{"compound": "thorium titanate(110) surface", "space_group": "No. 15", "system": "O termination above O and ThTiO", "method": "r2SCAN", "surface energy [J/m2]": 0.9}